Simulation summary

Q: What does MACE-MPA-0 (machine-learned potential) give for SnGeTe4 [Cmmm] (remark: doubtful: it relaxed to a cell whose proportions differ from the given one's by over 8%; without LO-TO splitting)?
A: The highest Γ-point phonon frequency is 121 cm^-1.